Substitutional calcium on the gallium site paired with substitutional phosphorus on the nitrogen site (Ca_Ga–P_N) in GaN (net spin 0 μB at charge +3 and 1 μB at charge +2, in a metastable form at charge +2) was studied in HISS (remark: it has rearranged away from the named sites; one charge is never the lowest (negative U); the same atoms are lower as another defect; a lower electronic state was found; such values missed their lab check), where its vertical emission energy if radiative (electron capture at charge +3) equals 0.61 eV and its vertical photoionization energy (hole release from charge +3) equals 3.44 eV.
one Sc solute atom at a substitutional site 2.0 Å under the FM Ni(111) surface was studied in RPBE on rescaled rev-vdW-DF2 geometries (remark: the same calculation in rev-vdW-DF2 missed its lab check on pure metals), where its substitution energy (Sc taken from solid Sc, Ni returned to ferromagnetic solid Ni) equals -1.11 eV and its segregation energy (from the like site 4.0 Å deep, negative if this site is favored) equals -0.26 eV.
Within detailed balance with unit sticking on RPBE//rev-vdW-DF2, SiCl2 adsorbed on Rh(100) (remark: the same calculation in rev-vdW-DF2 missed its lab check on binding energies; some starts fell apart, so it may be short-lived) is found to have a log10 of the desorption rate constant in s⁻¹ (200 °C) of -10.3, a log10 of the desorption rate constant in s⁻¹ (300 °C) of -5.6 and a log10 of the desorption rate constant in s⁻¹ (400 °C) of -2.3.
Within DD-PBE0 on HSE06 geometries, substitutional nitrogen on the oxygen site paired with substitutional silicon on the lanthanum site (N_O–Si_La) in hexagonal La2O3 (P-3m1) (charge -1, spin 1/2, on the O site with 4 La at a mean 2.39 Å, about C1 symmetry, nucleus: O with 4 La at 2.32 to 2.42 Å, 4.61 Å from the atom with the most spin) (remark: this charge is never the stable one; the cell is far too small for this state) is found to have an isotropic ¹⁷O hyperfine coupling a of -2.29 MHz, an axial ¹⁷O hyperfine coupling b (A∥ = a + 2b) of -4.13 MHz, a quadrupole coupling eQVzz/h of ¹⁷O of 0.92 MHz and a net spin on the atom (in its Voronoi cell) of 0.079 electrons.
Within HSE06 on r²SCAN+rVV10 geometries, Y-doped polar orthorhombic HfO2 (Pca2₁) with Y on 6.25% of cation sites and charge-compensating vacancies on 1.56% of O sites (clamped to the polar phase's (001) plane at +2% biaxial strain, in its own lowest orientation, one quasi-random Hf30Y2O63 cell) (remark: not checked against measurements) is found to have a calculated band gap (counting any defect levels) of 5.0 eV.
Within TASK on r²SCAN geometries, AlN (P63mc) with Te on 6.25% of the N sites (3.0×10²¹ cm⁻³) (periodic array of neutral dopants, at the undoped r2SCAN lattice, no spin-orbit coupling) (remark: not checked against measurements; the structure may be peculiar to so small a cell) is found to have a calculated mean energy of the lowest minority-spin impurity band in the gap (above the valence band edge) of 0.30 eV, a calculated bottom of the lowest minority-spin impurity band in the gap (above the valence band edge) of -0.07 eV, a calculated top of the lowest minority-spin impurity band in the gap (above the valence band edge) of 1.43 eV, a filling of the lowest minority-spin impurity band in the gap of 100 %, a share on Te of the lowest minority-spin impurity band in the gap of 43 % and a share on Te's neighbors of the lowest minority-spin impurity band in the gap of 8 %.
Within r²SCAN+rVV10, an unsupported (100) nanosheet comprising 6 cationic layers of orthorhombic Pbcn-ZrO2 (indexed on a 5.0 × 5.6 × 5.2 Å cell, bare) (remark: not checked against measurements; the Pbcn crystal isn't quite a minimum; it may have no barrier to the lower form; only metastable) is found to have a surface stress along the cell's 5.18 Å edge (positive if tensile) of 2.60 N/m, a surface stress perpendicular to the cell's 5.18 Å edge (positive if tensile) of 8.61 N/m and a magnitude of the shear surface stress along the cell's 5.18 Å edge of 2.34 N/m.
Within DFT-r2SCAN, hexagonal InN (P6_3mc) (wurtzite structure, in shear on (0001) along [1-100], other stresses relaxed) is found to have a strain normal to the plane (at 21% shear strain) of 0.9 %, a strain normal to the plane (at 24.5% shear strain) of 1.0 %, a strain normal to the plane (at 28% shear strain) of 1.1 %, a strain normal to the plane (at 31.5% shear strain) of 1.1 %, a strain normal to the plane (at 33.5% shear strain) of 1.1 % and a strain normal to the plane (at 35% shear strain) of 1.1 %.
Within TASK on r²SCAN+rVV10 geometries, a shorted capacitor of wurtzite Al0.86B0.14N (0001) between Rh(111) electrodes (8 cation planes thick, ordered alloy with zigzag chains of the rarer cation, fcc Rh strained to fit the film, abrupt single-domain model) (remark: the same calculation in r2SCAN+rVV10 missed its lab check; includes any change in the interface's bonding) is found to have a change in the electron barrier on polarization switching (pointing away from the electrode minus toward it) of 0.99 eV.
An O atom (of a hydroxyl; neighbours Zn at 2.01 Å (which has 4 O), In at 2.08 Å (5 O), Zn at 2.30 Å (5 O); H at 1.000 Å; 1.0 Å from the defect) at interstitial H (charge -1; as a hydroxyl; nearest metals Zn at 2.5 Å, Zn at 2.6 Å, In at 2.7 Å, In at 2.7 Å and In at 2.8 Å) in amorphous In-Zn oxide (In:Zn = 5:1) was studied in r²SCAN ΔSCF (remark: a learned potential made the glass; it may ionize in a larger cell; metals trap two of the electrons, and in HSE06 such forms are almost never as stable as charge +1; without the cell's charged background, about 0.2 eV higher per unit of positive charge), where its core-level O 1s binding-energy shift (relative to its element's mean in the defect-free film) equals 0.43 eV.
Within RPBE + harmonic transition-state theory on rescaled r²SCAN geometries and vibrations, S migration by the interstitial mechanism in Ti (P63/mmc) (in the fastest direction, within the (001) plane) (remark: not checked against measurements) is found to have a log10 of the diffusivity in m²/s (100 °C) of -21.0, a log10 of the diffusivity in m²/s (400 °C) of -14.2, a log10 of the diffusivity in m²/s (800 °C) of -11.1, an activation energy of diffusion (Arrhenius slope at 400 °C) of 1.12 eV and a log10 of the diffusion prefactor D0 in m²/s (400 °C) of -5.8.
Within G0W0@ωB97X-D3(BJ)//ωB97X-D3(BJ), gaseous Fe(CO)3 (name: tricarbonyliron) (remark: not checked against measurements) is found to have a binding energy of occupied level 7 (counted from the highest, with levels of like energy grouped) of 14.6 eV, a binding energy of occupied level 8 (counted from the highest, with levels of like energy grouped) of 14.7 eV, a binding energy of occupied level 9 (counted from the highest, with levels of like energy grouped) of 15.5 eV, a binding energy of occupied level 10 (counted from the highest, with levels of like energy grouped) of 16.1 eV, a binding energy of occupied level 11 (counted from the highest, with levels of like energy grouped) of 16.3 eV and a binding energy of occupied level 12 (counted from the highest, with levels of like energy grouped) of 18.6 eV.